First-principles data

Q: What does r2SCAN give for tetragonal IrLaPO (P4/nmm, no. 129)?
A: The mean Bader charge (La) is 2.00 e, the mean Bader charge (Ir) is -0.39 e, the mean Bader charge (P) is -0.27 e and the mean Bader charge (O) is -1.34 e.